Computed values

| Crystal | System | Method | Remark | ⁷¹Ga QCC (C_Q) [MHz] |
|---|---|---|---|---|
| InGaZnO4 in the amorphous state | Ga atom (bonded to 4 O at 1.83 to 1.88 Å), undefected host, quenched structure no. 4 | LAK on r2SCAN geometries | such values missed their lab check; a learned potential made the glass | 15.6 |